First-principles data

Calculations on Ga8Al4AsPSb10 in Cm with PBEsol yield a ΔE_f of -0.13 eV atom⁻¹.
With r2SCAN, we obtain for Ta2CoIrGe2 in Pmc21 a longest Ta–neighbour distance in the first coordination sphere of 3.370 Å.
Calculations on Pb4SnS3Se2 in I4/mmm with HSE06 yield a calculated bandgap of 0.50 eV.
With MACE-MPA-0 (machine-learned potential), we obtain for ordered Cd0.25Hg0.75S in P-43m (cell parameters taken from MgHg3S4) a longitudinal sound velocity v_l (polycrystalline) of 3.369 km/s, a S-wave velocity of the polycrystalline material of 1.425 km/s and a θ_D from elastic constants of 161.8 K.
With HSE06, we obtain for Ca2ZrPt7P3 in I-4m2 a density of states within about 0.4 eV of the Fermi energy of 0.264 states/eV per atom.
With N12, we obtain for γ′-NbCo3 (uniaxially strained by +1.6% along [001], zero transverse strain) a calculated bandgap of 0.00 eV.
Calculations on CaZn2O3 in Pmmn with HSE06+BSE yield a refractive index at 589 nm including excitonic effects of 2.115.
Calculations on Sr2CoZnO2S2 in P3m1 with HSE06 yield a maximum atom-resolved spin moment of 2.589 μ_B.